Computed values

| formula | space group | system | functional | remark | result |
|---|---|---|---|---|---|
| InAl2P2Sb | P3m1 | - | r2SCAN+SOC | - | density of states within about 0.2 eV of the Fermi level 0.086 states/eV per atom |
| AlAg2F5 | - | film, in (010) orientation,, slab thickness of about 14 Å, surface indexed in the ordered cell | PBEsol+D3 | - | ionization energy 6.78 eV |
| HfAg3S4 | P-43m | V substituting for Hf, 1 in 4 | PBEsol | - | substitution energy 0.65 eV |
| In6Pd6Ca | C2/m, No. 12 | neutral missing Pd atom (site 2 of 2), 26-atom supercell, elemental reference states | HSE06 | doubtful: it includes the strain energy of another functional's geometry | defect formation energy 1.77 eV |
| gamma-tellurium dioxide | - | Y replacing Te, 1 in every 8 substituted | r2SCAN | - | substitution energy -5.93 eV |
| K2NiF4-type Ca2SiO4 | I4/mmm | (100) surface, 5.3 Å film | HSE06 | - | surface energy 1.32 J/m2 |
| V2TiMoS8 | Pmm2 | neutral S vacancy (next to 2 Ti and 1 V), 24-atom cell, from the pure elements | LDA | doubtful: it includes the strain energy of another functional's geometry | defect formation energy 1.81 eV |
| ZrZn2Ge2(001) slab | Cmcm, No. 63 | 5.7 Å thick | HSE06 | - | calculated band gap 0.00 eV |
| MnPt2Cu6 | C2/m | (100) surface, 15.8 Å film | PBEsol | not the ground state | net moment 0.44 μB/atom |
| PtSnS2Te2 | Pm, No. 6 | As replacing Te (next to 1 Pt and 2 Sn), 1 in every 8 substituted | r2SCAN+D3(BJ) | - | lattice constant a 5.893 Å; lattice constant b 3.749 Å; lattice constant c 6.610 Å; mean distance from the doped site to its 3 nearest neighbours 2.631 Å; change in volume per atom -0.805 % |
| Hf4BN3 | Pm-3m, No. 221 | neutral missing Hf atom (next to 6 N), 32-atom supercell | r2SCAN | - | mean outward shift of the defect site's first shell of neighbours 0.126 Å; largest shift of a host atom 0.126 Å |
| AlGaBi2S4 | C2/m | - | OFR2 | - | density of states within about 0.4 eV of the Fermi level 0.113 states/eV per atom |
| Al3GaSb4 | Cc, No. 9 | neutral missing Sb atom (site 4 of 4), 32-atom supercell | r2SCAN | - | mean outward shift of the defect site's first shell of neighbours -0.267 Å; largest shift of a host atom 0.895 Å |
| Cu2La2SO3 | R-3m, No. 166 | - | GW (G0W0@r2SCAN) | - | calculated band gap 2.94 eV |
| LiSnBr3 | P-1 | S substituting for Br (next to 1 Li), 1 in 18 | N12 | - | net spin moment of the cell 1.001 μB; largest spin moment on one atom 0.242 μB |
| Sn2IrRhBa | P4/nmm, No. 129 | neutral Ir-on-Rh antisite, 30-atom supercell, elemental reference states | MS-PBEl | doubtful: it includes the strain energy of another functional's geometry | defect formation energy 0.61 eV |